Hf2AgIn (P4mm) by DFT (PBEsol) -> formation energy -0.14 eV per atom
CuCo (Pmm2, orthorhombic) by DFT (PBEsol) -> formation energy 0.15 eV per atom
Zr3SiO8 (P2/m, monoclinic) by DFT (PBE) (remark: doubtful: it includes the strain energy of another functional's geometry) -> formation energy -3.06 eV per atom
PdCoRuSi6 (I4mm, tetragonal) by DFT (PBE) -> formation energy -0.33 eV per atom